formula; space group; system; theory; remark; result
Cd3SnZnSe5; R3m; -; DFT (PBEsol); -; average DOS within approximately ±0.2 eV of the Fermi level 0.133 states/eV per atom
C16H8N2; P-1; pressurized to 4 GPa; r2SCAN+D3(BJ); -; hole effective mass (harmonic mean over directions) 1.688 m_0
CsMg4SbAs2; P4/mmm; -; hybrid DFT (HSE06); -; "lattice constant a 4.558 Å; c-axis length 11.16 Å; calculated density 3.595 g/cm3; mean nearest-neighbour distance 2.845 Å; shortest Mg nearest-neighbour distance 2.633 Å; maximum first-shell Mg–neighbour separation r_max 3.223 Å"
W2Ru5Ni; Amm2; -; DFT (r2SCAN); -; "modulus of rigidity (Hill average) 167.0 GPa; E_Hill 427.6 GPa; Poisson's ratio from the Hill-averaged bulk and shear moduli 0.280; v_L (polycrystal) 6.216 km s⁻¹; polycrystalline shear wave velocity 3.437 km s⁻¹; elastic-constant Debye temperature T_D 476.7 K"
C6H12N2PdS4; P-1; pressurized to 1.5 GPa; HSE06+D3; -; mean atomic volume 10.3 A^3/atom
CaBi2O6; P-31m; ε_biax = -1% in the (10-10) plane; MN15; -; theoretical smallest valence-to-conduction band gap at the same k-point 4.714 eV
Hf5ZrSe3; R3; -; MACE-MPA-0 (machine-learned potential); -; minimum optical phonon frequency ω_min at the Γ point (imaginary modes negative) 71.17 1/cm
In3Cu2Co2Sb3; P3m1; -; SCAN; doubtful: it includes the strain energy of another functional's geometry; formation energy 0.00 eV per atom